- reaction Co(EtCp)2* → Co(EtCp)* + (EtCp)* on Si-terminated CoSi2(111) precovered with 5.4 Cl per nm², surface cell area 1.49 nm²: r2SCAN+rVV10//rev-vdW-DF2 (remark: the same calculation in rev-vdW-DF2 missed its lab check on clean surfaces' barriers; the saddle has no imaginary mode on a rigid slab; DFT didn't follow the whole path; the saddle is mainly another motion than the bond's breaking; the clean surface's value is doubtful) transition-state destabilization relative to the clean surface, both energies referenced to the gas (positive = less stable) -0.28 eV
- reaction Rh(EtCp)(cod)* + O* → Rh(cyclo[CH2CH2CHCHCH2CHCHCH])(EtCp)* + OH* on Rh(211) precovered with 7.9 O per nm², 1.78 nm² cell, cod: 1,5-cyclooctadiene: optB88-vdW//rev-vdW-DF2 (remark: the same calculation in rev-vdW-DF2 missed its lab check on clean surfaces' barriers; the layer rearranges into a higher form than its reference, and a lower one may exist; it binds differently on the clean surface; the clean surface's cell may differ in width) transition-state destabilization relative to the clean surface, both energies referenced to the gas (positive = less stable) 2.06 eV
- the reaction HCOOH* → CHOH* + O* on Mo(110) precovered with 1.1 PhMe per nm², 1.75 nm² cell: rev-vdW-DF2 (remark: this method missed its lab check on clean surfaces' barriers; the clean surface's cell may differ in width) transition-state destabilization relative to the clean surface, both energies referenced to the gas (positive = less stable) 0.11 eV
- reaction Ru(C2H5)Cp(CO)2* → Ru(C2H5)(CO)2* + (Cp)* on Ru(0001) precovered with 7.5 CO per nm², surface cell area 1.59 nm²: optB88-vdW//rev-vdW-DF2 (remark: the same calculation in rev-vdW-DF2 missed its lab check on clean surfaces' barriers; DFT didn't follow the whole path; the clean surface's value is doubtful; it binds differently on the clean surface) transition-state destabilization relative to the clean surface, both energies referenced to the gas (positive = less stable) 1.67 eV